Task: estimate the r2SCAN+D3(BJ)-ATM result for Mg3Se5Sn2 (R-3m, #166).
Answer: mean electron mass 0.26 electron masses